Computed values

According to r2SCAN, LaTcO4Cl [C2/m] has an electron mass (along a) of 2.1 m_e, an electron mass (along b) of 3.3 m_e and an electron mass (normal to the ab plane) of 9.2 m_e.
According to r²SCAN+U, CrTi(PO4)2 [P1] has an electron mass (along a) of 42 m_e.